Within HSE06, monoclinic C<sub>7</sub>H<sub>8</sub>ClN<sub>3</sub>O<sub>4</sub> (Cc) is found to have a calculated lowest direct bandgap of 3.10 eV and a calculated SOC-corrected band gap of 3.10 eV. Within r²SCAN, tetragonal Mg<sub>4</sub>Rh<sub>3</sub>Pt (I4/mmm) is found to have a ΔE<sub>f</sub> of -0.60 eV per atom. triclinic CsCuSb<sub>2</sub>Cl<sub>8</sub> (P-1) was studied in r²SCAN+rVV10, where its ΔE<sub>f</sub> equals -1.22 eV per atom. monoclinic La<sub>8</sub>Zn<sub>2</sub>Si (C2/m) was studied in r²SCAN, where its nearest-neighbour La–Zn distance equals 3.06 Å and its nearest-neighbour La–Si distance equals 3.13 Å. monoclinic Bi<sub>2</sub>CdGeO<sub>6</sub> (P2<sub>1</sub>/c) was studied in r²SCAN, where its mean Bi Bader volume equals 20.4 Å3, its mean Cd Bader volume equals 15.3 Å3, its mean Ge Bader volume equals 7.9 Å3 and its mean O Bader volume equals 14.5 Å3. Li2PdTeO6 (R3) was studied in r²SCAN, where its occupation n_4d per Pd atom equals 7.9, its barycentre of the filled part of the Pd 4d band referenced to the valence band edge E<sub>v</sub> equals -3.43 eV, its occupation n_5s per Te atom equals 0.7, its barycentre of the filled part of the Te 5s band referenced to the valence band edge E<sub>v</sub> equals -9.36 eV, its occupation n_5p per Te atom equals 1.2 and its barycentre of the filled part of the Te 5p band referenced to the valence band edge E<sub>v</sub> equals -5.37 eV. tetragonal Hf<sub>2</sub>ZnGa (P4/mmm) was studied in r²SCAN, where its V<sub>zz</sub> at the Hf nucleus equals 12.4 ×10²¹ V/m², its EFG asymmetry parameter η at the Hf site equals 0.45, its modulus of the hafnium nuclear quadrupole coupling e²Qq/h equals 1013 MHz, its maximum hafnium nuclear quadrupole resonance (NQR) frequency equals 213 MHz, its V<sub>zz</sub> at the Zn nucleus equals -4.67 ×10²¹ V/m² and its EFG asymmetry parameter η at the Zn site equals 0.00. Within r²SCAN, orthorhombic CuZr<sub>6</sub>N<sub>4</sub> (Cmcm) is found to have an interband imaginary permittivity ε″ at 3 eV of 8.9 and an interband imaginary permittivity ε″ at 5 eV of 7.1. rhombohedral AgMnTe<sub>3</sub> (R-3) was studied in r²SCAN+rVV10, where its density of states at the Fermi level with spin-orbit coupling equals 0.49 per eV per atom. YPdPtAl (P63mc) was studied in r²SCAN, where its density of states at the Fermi level with spin-orbit coupling equals 0.51 per eV per atom. Within r²SCAN + SOC, hexagonal KAs<sub>4</sub>O<sub>6</sub>(N<sub>3</sub>) (P6/mmm) is found to have an energy separation of the spin-split valence bands of 0.00 meV, an α (VB spin splitting) of 0.00 eV Å, a magnitude of the conduction-band spin splitting of 0.00 meV and a spin-splitting strength α in the conduction band of 0.00 eV Å. Within r²SCAN, triclinic FrCu(SO<sub>4</sub>)<sub>2</sub> (P-1) is found to have an avg. Bader charge (Fr) of 0.95 e, an avg. Bader charge (Cu) of 1.40 e, an avg. Bader charge (S) of 4.05 e and an avg. Bader charge (O) of -1.31 e.